Calculated properties

Ni3Cd2S2 [R-3m, no. 166] by r²SCAN -> mass per unit volume 6.85 g/cm^3, atomisation energy per atom 3.55 eV per atom, DOS at EF 0.384 per eV per atom
defect chalcopyrite mercury thiogallate by HSE -> calculated smallest valence-to-conduction band separation at the same k-point 2.70 eV; vs experiment: smallest direct gap 2.84 eV (thiogallate, 300 K, optical)
YRh3B2 [P6/mmm, no. 191] by r²SCAN -> enthalpy of formation -0.77 eV per atom
ThSn2 [Cmcm, no. 63] by r²SCAN -> enthalpy of formation -0.58 eV per atom
NaHf2S4 [P2/m, no. 10] by r²SCAN -> mass per unit volume 5.43 g/cm^3, ΔE vs. competing phases -6 meV atom⁻¹, atomisation energy per atom 5.43 eV per atom, DOS at EF 0.31 per eV per atom
bismuth trichloride [P-3, no. 147] by HSE -> calculated smallest valence-to-conduction band separation at the same k-point 4.75 eV
SrIrPb3 [I4mm] by r²SCAN -> highest zone-centre vibrational wavenumber excluding the longitudinal-optical (LO) shift 166 cm-1, lowest optic-mode frequency ω_opt,min 37 cm-1, vibrational frequency of strontium moving in phase with its own copies 74 cm-1
Li2AgSb [Fm-3m, no. 225] by HSE -> mass per unit volume 5.75 g/cm^3, ΔE vs. competing phases 60 meV atom⁻¹
Sr2GaSnN [P2_1/m, no. 11] by time-dependent LDA -> TDDFT principal electron energy-loss peak position 12.4 eV
ThRh3C [Pm-3m, no. 221] by r²SCAN -> width of the hyperbolic energy window 0.00 eV, metric chroma (C*) 6, CIELAB lightness 73, a* (redness/greenness) -3, CIELAB b* -5, minimum ħω_p over polarizations 3.37 eV
ZrNiGe [Pnma, no. 62] by HSE -> total magnetic moment per atom 0.00 μ_B/atom
CaAcRuIr3 [R3m, no. 160] by GGA-PBE -> enthalpy of formation -0.35 eV per atom
TaV3H4 [C2/m] by GGA-PBEsol -> minimum optical phonon frequency at q = 0 153 cm-1, highest zone-centre vibrational wavenumber excluding the longitudinal-optical (LO) shift 1627 cm-1, vibrational frequency of hydrogen moving in phase with its own copies 1389 cm-1
La2NSeF [Cmme] by r²SCAN -> mass per unit volume 6.01 g/cm^3, atomisation energy per atom 5.94 eV per atom
PbLa2Se4 [I-42d] by HSE -> calculated smallest valence-to-conduction band separation at the same k-point 2.53 eV, calculated band gap including spin-orbit coupling 2.13 eV, mass per unit volume 7.00 g/cm^3, ΔE vs. competing phases 19 meV atom⁻¹; vs experiment: PbLa2Se4 (I-43d): band gap 1.26 eV (p-type)
InSnCl3 [Pnma, no. 62] by HSE -> calculated smallest valence-to-conduction band separation at the same k-point 3.54 eV, calculated band gap including spin-orbit coupling 3.40 eV
SrCaZr2O6 [Pmc21] by r²SCAN -> mass per unit volume 5.03 g/cm^3, ΔE vs. competing phases 9 meV atom⁻¹, atomisation energy per atom 6.81 eV per atom
Mg2PbXe [R-3m, no. 166] by r²SCAN -> mass per unit volume 3.59 g/cm^3, ΔE vs. competing phases 315 meV atom⁻¹, atomisation energy per atom 1.39 eV per atom
potassium hydride [Pm-3m, no. 221] by HSE06+D3 -> enthalpy of formation -0.28 eV per atom; vs experiment: KH (Fm-3m): formation enthalpy -13.6 kcal/mol, or -0.295 eV/atom (298 K)
CsTl(IO3)2 [R3m] by r2SCAN, of the electrons alone, at long wavelengths -> refractive index (RI) 1.922, refractive index anisotropy (Δn) 0.144
ScTa2O2N3 [Cmcm] by r2SCAN with independent particles and HSE06's gap, where absorption reaches 1 per μm (remark: by direct transitions alone, 0.08 eV above the indirect gap) -> photon energy at α = 1 × 10⁴ cm⁻¹ 2.62 eV
Ca10O(PO4)6 [P-6] by r²SCAN -> total magnetic moment per atom 0.00 μ_B/atom
Ti2CH [P3m1, no. 156] by GGA-PBEsol -> logarithmic average phonon frequency ω_log 37.3 meV, clean-limit London penetration depth 60 nm, clean-limit coherence length 1308 nm, λ⟨ω²⟩ 1179 meV²
Au5Sn [R32, no. 155] by GGA-PBE -> total magnetic moment per atom 0.00 μ_B/atom